{"formula": "LaRhIn", "sg": "P-62m", "xc": "PBE", "N(E) within ~0.2 eV of EF [states/eV per atom]": 0.793}
{"formula": "RhCo", "sg": "P-6m2", "case": "+1% biaxial strain in the (0001) plane", "xc": "MS2", "N(E) within ~0.2 eV of EF [states/eV per atom]": 0.884, "average band velocity magnitude at EF [10⁵ m/s]": 4.121, "DOS spin polarization near EF [%]": -35.28, "largest atomic spin magnetic moment [Bohr magnetons]": 2.080}
{"formula": "PtNiSi2", "sg": "Pmc21", "case": "at 15 GPa", "xc": "optB86b-vdW", "N(E) within ~0.2 eV of EF [states/eV per atom]": 0.216}
{"formula": "SrTiO2", "sg": "R3m", "xc": "r2SCAN", "N(E) within ~0.2 eV of EF [states/eV per atom]": 0.780, "average band velocity magnitude at EF [10⁵ m/s]": 1.959, "largest atomic spin magnetic moment [Bohr magnetons]": 0.001}
{"formula": "YBaCuFeO5", "sg": "P4mm", "case": "-2.4% biaxial strain in the (001) plane", "xc": "PBEsol", "N(E) within ~0.2 eV of EF [states/eV per atom]": 0.267, "DOS spin polarization near EF [%]": -33.27, "largest atomic spin magnetic moment [Bohr magnetons]": 3.429, "strain energy [meV atom⁻¹]": 16.72, "mean in-plane stress σ∥ (positive = tensile) [GPa]": -8.897}
{"formula": "Ag5NiSn2", "sg": "Pm", "case": "-0.5% biaxial strain in the (100) plane", "xc": "PBE", "N(E) within ~0.2 eV of EF [states/eV per atom]": 0.401}
{"formula": "TaNb2C3", "sg": "R32", "case": "-1.5% uniaxial strain along [0001]", "xc": "PBEsol", "N(E) within ~0.2 eV of EF [states/eV per atom]": 0.796, "strain energy [meV atom⁻¹]": 5.629, "uniaxial stress σ (positive in tension) [GPa]": -10.53}
{"formula": "Heusler FeCo2In", "sg": "Fm-3m", "xc": "PBEsol", "remark": "doubtful", "N(E) within ~0.2 eV of EF [states/eV per atom]": 0.330, "DOS spin polarization near EF [%]": 26.45}
{"formula": "Ti2AlCu", "sg": "P4mm", "case": "on the lattice of Ti2CoCu", "xc": "PBE", "N(E) within ~0.2 eV of EF [states/eV per atom]": 0.885, "average band velocity magnitude at EF [10⁵ m/s]": 2.689}
{"formula": "TiGa8", "sg": "I4/mmm", "xc": "r2SCAN", "N(E) within ~0.2 eV of EF [states/eV per atom]": 0.616}
{"formula": "ordered NbW0.5Mo0.5", "sg": "P2/m", "case": "-3.6% biaxial strain in the (100) plane, other dimensions held", "xc": "r2SCAN", "N(E) within ~0.2 eV of EF [states/eV per atom]": 0.540, "average band velocity magnitude at EF [10⁵ m/s]": 7.215, "strain energy [meV atom⁻¹]": 78.05, "mean in-plane stress σ∥ (positive = tensile) [GPa]": -22.21}
{"formula": "TiTaW2N4", "sg": "P3m1", "case": "at 4.5 GPa", "xc": "PBE", "N(E) within ~0.2 eV of EF [states/eV per atom]": 0.500}
{"formula": "CoNiCu2", "sg": "Pmm2", "case": "+0.5% uniaxial strain along [001]", "xc": "LDA", "N(E) within ~0.2 eV of EF [states/eV per atom]": 1.103, "average band velocity magnitude at EF [10⁵ m/s]": 2.400, "DOS spin polarization near EF [%]": -64.26, "largest atomic spin magnetic moment [Bohr magnetons]": 1.644}
{"formula": "α′-Ag3In", "xc": "rSCAN", "N(E) within ~0.2 eV of EF [states/eV per atom]": 0.286, "average band velocity magnitude at EF [10⁵ m/s]": 13.02}
{"formula": "Hf3CoRu2B3", "sg": "Amm2", "case": "+2% biaxial strain in the (100) plane, other dimensions held", "xc": "PBEsol", "remark": "doubtful: the average over energy may be far from the value at the Fermi level itself, and can even change the other way", "N(E) within ~0.2 eV of EF [states/eV per atom]": 0.248}
{"formula": "LaYGa2S6", "sg": "P4/mmm", "xc": "PBEsol", "N(E) within ~0.2 eV of EF [states/eV per atom]": 0.229}
{"formula": "hexagonal dicobalt germanide", "xc": "rev-vdW-DF2", "N(E) within ~0.2 eV of EF [states/eV per atom]": 1.078}
{"formula": "Ti3Bi", "sg": "P63/mmc", "xc": "r2SCAN", "N(E) within ~0.2 eV of EF [states/eV per atom]": 1.468}
{"formula": "Sb2S2Te", "sg": "I4/mmm", "case": "at 8 GPa", "xc": "PBEsol", "remark": "doubtful", "N(E) within ~0.2 eV of EF [states/eV per atom]": 0.113}
{"formula": "Sr2TiRuO6", "sg": "P4/mmm", "xc": "PBEsol", "N(E) within ~0.2 eV of EF [states/eV per atom]": 0.362, "DOS spin polarization near EF [%]": 16.56, "largest atomic spin magnetic moment [Bohr magnetons]": 0.367}
{"formula": "Co2NiAl", "sg": "I4/mmm", "xc": "PBE", "N(E) within ~0.2 eV of EF [states/eV per atom]": 1.197, "average band velocity magnitude at EF [10⁵ m/s]": 2.293, "DOS spin polarization near EF [%]": -71.98, "largest atomic spin magnetic moment [Bohr magnetons]": 1.386}
{"formula": "SmKO2", "sg": "P63/mmc", "xc": "PBE", "N(E) within ~0.2 eV of EF [states/eV per atom]": 1.297, "DOS spin polarization near EF [%]": 94.62, "largest atomic spin magnetic moment [Bohr magnetons]": 5.048}
{"formula": "MoVS4", "sg": "P-6m2", "case": "-2.4% biaxial strain in the (0001) plane, other dimensions held", "xc": "PBE+D3(BJ)", "N(E) within ~0.2 eV of EF [states/eV per atom]": 0.366, "DOS spin polarization near EF [%]": -20.72, "largest atomic spin magnetic moment [Bohr magnetons]": 0.467, "strain energy [meV atom⁻¹]": 16.42, "mean in-plane stress σ∥ (positive = tensile) [GPa]": -6.709}
{"formula": "InBSb2", "sg": "P3m1", "xc": "PBE", "N(E) within ~0.2 eV of EF [states/eV per atom]": 0.271, "average band velocity magnitude at EF [10⁵ m/s]": 4.260}
{"formula": "thorium hexaboride", "sg": "Pm-3m", "case": "+1.6% biaxial strain in the (001) plane, other dimensions held", "xc": "r2SCAN+SOC", "N(E) within ~0.2 eV of EF [states/eV per atom]": 0.217, "strain energy [meV atom⁻¹]": 8.637, "mean in-plane stress σ∥ (positive = tensile) [GPa]": 8.421}
{"formula": "strontium iron arsenide", "sg": "I4/mmm", "xc": "PBE", "N(E) within ~0.2 eV of EF [states/eV per atom]": 0.567}
{"formula": "BaHfFe2Si2", "sg": "P4mm", "case": "+1.6% biaxial strain in the (100) plane, other dimensions held", "xc": "r2SCAN+rVV10", "N(E) within ~0.2 eV of EF [states/eV per atom]": 0.682}
{"formula": "Al2Cu", "sg": "I4/mmm", "xc": "PBE", "N(E) within ~0.2 eV of EF [states/eV per atom]": 0.365}
{"formula": "TaNb2CN2", "sg": "Cm", "xc": "AM05", "N(E) within ~0.2 eV of EF [states/eV per atom]": 0.434}
{"formula": "InGaTe3", "sg": "R32", "xc": "PBE", "remark": "doubtful", "N(E) within ~0.2 eV of EF [states/eV per atom]": 0.097}
{"formula": "cubic Laves phase LaIr2", "case": "+2.4% uniaxial strain along [110]", "xc": "r2SCAN", "N(E) within ~0.2 eV of EF [states/eV per atom]": 0.538}
{"formula": "B2 nickel monoaluminide", "sg": "Pm-3m", "case": "at 8 GPa", "xc": "LDA", "N(E) within ~0.2 eV of EF [states/eV per atom]": 0.380, "average band velocity magnitude at EF [10⁵ m/s]": 7.748}